Computed values

Within r²SCAN+rVV10, a surface N atom (bonded to 3 Al, and to Cl of the adsorbate; level with the adsorbate-free surface's top heavy atom) beside reacted Cl2 (split into Cl (on Al) and Cl (on N)) on bare AlN (10-10) substrate (coverage 1.08 × 10¹⁴ cm⁻²) (remark: other products may be lower) is found to have a smallest bond length d(N–Al) of 1.92 Å, a longest N-Al bond distance of 1.97 Å and a substrate–adsorbate bond distance d(N–Cl) of 1.78 Å.